First-principles data

| Formula | Space group | Case | Theory | Result |
|---|---|---|---|---|
| LaTh2Ni2 | Cmmm | no spin | r2SCAN meta-GGA | mean atomic volume 25.0 A^3/atom |
| La$_2$O$_2$Te | I4/mmm | - | DD-r2SCANH with spin-orbit coupling | calculated band gap 3.11 eV |
| Li3Pd2Ag | P-3m1 | - | r2SCAN meta-GGA | density 6.51 g/cm³; formation energy ΔE$_{cp}$ relative to the most competing phases 31 meV/atom; atomization energy per atom 2.94 eV/atom; N(E$_F$) 0.27 per eV per atom |
| In$_2$S$_3$ | R3m | - | r2SCAN meta-GGA | effective hole mass m$_h$* along the direction of largest mass 7.81 mₑ; valence-band DOS effective mass 7.33 mₑ; energy separation to the next band at the valence band maximum 0.27 eV; smallest separation ΔE$_{min}$ to the next band for near-edge hole states 0.00 eV |